Computed values

r2SCAN-D4//ωB97X-D3(BJ) gives the gas-phase dissociation Mo(CF3)F5 → MoF5 + CF3 (remark: not checked against measurements) a bond dissociation energy at 0 K of 1.17 eV. one-shot HSE06 on r2SCAN+rVV10 orbitals and geometries gives a free-standing (110) film of 6 cation layers cut from tetragonal (P42/nmc) HfO2 (indexed on a 3.6 × 3.6 × 5.2 Å cell, with 1 H2O taken up on each face per 26 Å² cell) (remark: not checked against measurements; it may have no barrier to the lower form; sensitive to the arrangement of H; only metastable; the k-mesh can miss a band edge) an electron affinity (from the bulk band edge, face with the higher vacuum level) of 1.70 eV and an electron affinity (from the bulk band edge, face with the lower vacuum level) of 1.67 eV. transition-state theory on ωB97M-V//r2SCAN+rVV10 gives the reaction [C5H7O2]* + Mo(MeCp)(CO)2(NO) → [C5H7O2]Mo(MeCp)(CO)(NO)* + CO (Mo(MeCp)(CO)2(NO) = dicarbonyl(methylcyclopentadienyl)(nitrosyl)molybdenum) at a full inhibitor layer of acetylacetone (enol) (bound by Hacac + OH* → C5H7O2* + H2O; 3.6 per nm²), less one molecule per cell, on amorphous Al2O3 with 7.2 OH per nm² (1.11 nm² cell, gas at 10 Pa) (remark: not checked against measurements; an unconfirmed saddle; one patch of a glass that a learned potential made; the slab has a lower form; with estimated vibrations) a log10 of the net rate per site in s⁻¹, ignoring competing reactions (150 °C) of -20.7, a log10 of the net rate per site in s⁻¹, ignoring competing reactions (250 °C) of -17.3 and a log10 of the net rate per site in s⁻¹, ignoring competing reactions (350 °C) of -14.9. PBE0-D3(BJ)//ωB97X-D3(BJ) gives the reaction BeBr(g) → Be(g) + Br(g) (remark: not checked against measurements) a bond dissociation energy at 0 K of 3.43 eV. r2SCAN predicts that the planar-constrained layered hexagonal phase of AlN with scandium occupying entire c-axis columns at a cation fraction of 50% (variable-cell relaxation to zero stress, Al24Sc24N48 supercell) (remark: not checked against measurements) has an energy relative to the wurtzite phase of 50.1 meV per formula unit. ωB97M-V//r2SCAN+rVV10 gives the reaction In(CO)2* + 3 F* → In vacancy + InF3(CO)2(g) at a top In atom (originally bonded to 6 F) on InF3(01-12) (1.17 nm² cell) (remark: not checked against measurements; a state may be metastable) a desorption energy of the etch product of 3.20 eV. rev-vdW-DF2 predicts that a γ-TiAl(110) slab with one Ni-for-Al substitution in the top atomic layer of its Al-terminated surface (Miller indices refer to the four-atom cell) has a height of Ni above the clean surface's top atoms of -0.33 Å, a displacement of Ni from the lattice site of 0.33 Å, a distance from Ni to the nearest Al of 2.43 Å, a distance from Ni to the nearest Ti of 2.63 Å, a Bader charge of Ni of -1.21 e and a largest displacement of a host atom of 0.11 Å. PBEsol gives the Σ77 (8-23)[11-2] symmetric tilt grain boundary in fcc Ir (remark: the same calculation in r2SCAN missed its lab check) a grain boundary energy of 1.882 J/m². r2SCAN ΔSCF gives an O atom (of a hydroxyl; neighbours Ga at 2.03 Å (which has 5 O), In at 2.26 Å (6 O), Zn at 2.38 Å (5 O); H at 0.968 Å; 0.97 Å from the defect) at interstitial H (charge +1; as a hydroxyl; nearest metals Ga at 2.5 Å, Zn at 2.7 Å, Zn at 2.7 Å, In at 2.8 Å and Zn at 2.8 Å) in amorphous phase of InGaZnO4 (3 K/ps quench) (remark: a learned potential made the glass; without the cell's charged background, about 0.2 eV higher per unit of positive charge) a core-level O 1s binding-energy shift (relative to its element's mean in the defect-free film) of 1.50 eV. optB88-vdW//rev-vdW-DF2 predicts that Mo(NH2)(CO)3 adsorbed on Mo/N-terminated β-Mo2N(001) (remark: the same calculation in rev-vdW-DF2 missed its lab check) has a formation energy (against Mo(s), CH4(g), H2O(g), NH3(g) and H2(g)) of 2.32 eV. optB88-vdW//r2SCAN+rVV10 gives the reaction WF6 → WF5* + F* at a full inhibitor layer of acetylacetone (enol) (bound by Hacac → C5H7O2* + ½ H2; 3.4 per nm²) on pristine TiN(100) (1.78 nm² supercell) (remark: not checked against measurements; its electronic state is in doubt; the adsorbed precursor is ionized, so this holds only at about one per cell) an activation barrier (from the adsorbed state) of 2.32 eV. transition-state theory on r2SCAN+rVV10 predicts that the reaction O-H* + MoO2Cl2 → O-MoO2Cl* + HCl at a full inhibitor layer of ethanol (bound by EtOH + OH* → C2H5O* + H2O; 3.4 per nm²) on amorphous WO3 with 4.1 × 10¹⁴ OH/cm² (model of W native oxide) (1.46 nm² supercell, gas pressure 10 Pa) (remark: not checked against measurements; one patch of a glass that a learned potential made; with estimated vibrations) has a log10 of the net rate per site in s⁻¹, ignoring competing reactions (250 °C) of -3.2, a log10 of the net rate per site in s⁻¹, ignoring competing reactions (400 °C) of -2.5 and a log10 of the net rate per site in s⁻¹, ignoring competing reactions (550 °C) of -2.0. transition-state theory on r2SCAN+rVV10 predicts that the reaction Ru(tmm)(CO)3 → Ru(tmm)(CO)2* + CO* (Ru(tmm)(CO)3 = tricarbonyl(trimethylenemethane)ruthenium) at a full inhibitor layer of acetylacetone (enol) (bound by Hacac → C5H7O2* + ½ H2; 2.5 per nm²), less one molecule per cell, on bare Ru(0001) slab (1.57 nm² supercell, gas pressure 10 Pa) (remark: not checked against measurements; from a constrained structure, not a true saddle; the top may be a constrained point on the way into the layer; with estimated vibrations) has a log10 of the prefactor of the reaction from the adsorbed state in s⁻¹ (250 °C) of 12.8 and a log10 of the rate constant of the reaction from the adsorbed state in s⁻¹ (250 °C) of 7.5. transition-state theory on optB88-vdW//r2SCAN+rVV10 gives pyrrole adsorbed on bare Cu(111) slab (0.88 nm² supercell, gas pressure 10 Pa) (remark: not checked against measurements) a log10 of the equilibrium fractional coverage by the intact molecule, ignoring reactions (250 °C) of -5.7. r2SCAN on rescaled PBEsol geometries predicts that an isolated 1.81 nm thick (111) slab of platinum (Pt) (space group Fm-3m, No. 225) (conduction along [1-21] at 300 K, 8 atomic planes thick) (remark: not checked against measurements) has a ballistic conductance per width (Fermi level shifted by -0.2 eV) of 41.2 G₀/nm, a ballistic conductance per width (Fermi level shifted by -0.1 eV) of 43.4 G₀/nm, a ballistic conductance per width (Fermi level shifted by +0.1 eV) of 35.1 G₀/nm and a ballistic conductance per width (Fermi level shifted by +0.2 eV) of 29.3 G₀/nm. r2SCAN+rVV10 predicts that SF6 on clean Si(100)-p(2×2) with buckled dimers (undissociated, 0.85 molecules/nm²) (remark: at best metastable, as a reacted form is lower in r2SCAN+rVV10) has a deformation energy of the surface of 0.00 eV, a deformation energy of the adsorbate of 0.00 eV, an interaction energy of the deformed adsorbate and surface of -0.26 eV and a nonlocal dispersion term of the adsorption energy of -0.20 eV. optB88-vdW//rev-vdW-DF2 gives the reaction TiBr4* → TiBr3* + Br* on Si-terminated C54-TiSi2(111) precovered with 8.8 Br per nm² (surface cell area 1.36 nm²) (remark: the same calculation in rev-vdW-DF2 missed its lab check on clean surfaces' barriers; the layer has a lower arrangement that the search missed; the barrier may be too high, as the path starts above the reactants' lowest state; the surface itself rearranges; the layer rearranges into a higher form than its reference, and a lower one may exist; the search may have missed a lower arrangement of the layer; may include a further rebuilding of the surface; the layer is metastable; DFT didn't follow the whole path) an energy of the transition state relative to the gas-phase reactant of 2.16 eV. r2SCAN + a Boltzmann size-effect model gives CaPt5 (space group P6/mmm, No. 191) ((10-10) single crystal, transport along [0001], fully diffuse surface scattering (p = 0)) (remark: not checked against measurements; its bulk resistivity comes from a calculation that missed its lab check) a thin-film resistivity at 295 K (5 nm thick) of 17.2 μΩ cm, a thin-film resistivity at 295 K (10 nm thick) of 15.5 μΩ cm and a thin-film resistivity at 295 K (20 nm thick) of 14.5 μΩ cm. r2SCAN gives a Ga atom (neighbours O at 1.85, 1.89, 1.93 and 1.97 Å; nearest metal Ga at 2.87 Å; 2.0 Å from the defect) at an O vacancy (charge +1; the missing O was bonded to 3 Ga; nearest metals Ga at 1.7 Å, Ga at 2.0 Å, Ga at 2.3 Å, Ga at 3.1 Å and Ga at 3.6 Å) in Ga2O3 in the amorphous state (remark: not checked against measurements; a learned potential made the glass; this method's Ga and In couplings were 30 to 70% too small in two measured radicals; the isotropic part lacks core polarization; this form is never the stable one in HSE06) an isotropic ⁶⁹Ga hyperfine coupling of 268 MHz, a principal ⁶⁹Ga hyperfine value (smallest in size) of 250 MHz, a principal ⁶⁹Ga hyperfine value (middle in size) of 253 MHz and a principal ⁶⁹Ga hyperfine value (largest in size) of 300 MHz. HSE06+D3(BJ)//r2SCAN+rVV10 gives a 4-atom Ag cluster on α-cristobalite SiO2(101) with 4.9 single silanols per nm² (unreacted with the surface) (remark: the same calculation in r2SCAN+rVV10 missed its lab check; may include a change of the surface itself) an energy of the heaped or upright form less the flat-lying form of -0.01 eV. HSE06-D3(BJ)//r2SCAN+rVV10 gives the reaction SiH4(g) + H* → SiH3* + H2(g) (exchange with a surface group; the molecule's H atom bonds to the surface group's H atom, and the rest of the molecule stays on the surface) at a surface P atom on H-covered InP(001)-2×2 (one H on each dimer, 1.39 nm² cell) (remark: not checked against measurements) an adsorption energy before reaction (negative if bound) of -0.40 eV, a reaction energy (from the separated reactants to the separated products) of 0.27 eV, a reaction energy (from the separated reactants to the adsorbed products, before desorption) of 0.21 eV and a desorption energy of the gaseous product of 0.05 eV. DD-RSH-CAM gives the iron interstitial in B-tantalum(V) oxide (remark: a lower state may be missing; a further charge may be stable; this method missed its lab check) a lowest stable charge of 0.00 e. transition-state theory with Eckart tunneling on CCSD(T)//ωB97X-D3(BJ) gives the exchange reaction Ga(CH3)3(g) + SiH2I2(g) → Ga(CH3)2I(g) + SiH2ICH3(g) (remark: not checked against measurements; its basis overbinds saddles with such heavy atoms, so the barrier is probably too low) a log10 of the rate constant in cm³ molecule⁻¹ s⁻¹ (100 °C, high-pressure limit) of -28.2, a log10 of the rate constant in cm³ molecule⁻¹ s⁻¹ (200 °C, high-pressure limit) of -25.4, a log10 of the rate constant in cm³ molecule⁻¹ s⁻¹ (300 °C, high-pressure limit) of -23.5 and a log10 of the rate constant in cm³ molecule⁻¹ s⁻¹ (400 °C, high-pressure limit) of -22.2. HSE06//r2SCAN+rVV10 gives the reaction O(surface) + 2 HF(g) → 2 F(surface) + H2O(g) on a-TiO2(101) (a = anatase), initially bare, with 3.4 O per nm² each replaced by 2 F (1.16 nm² surface cell) (remark: not checked against measurements) a mean reaction energy (from zero up to this coverage) of -1.31 eV and a mean reaction energy (from 2.6 per nm² up to this coverage) of -1.28 eV.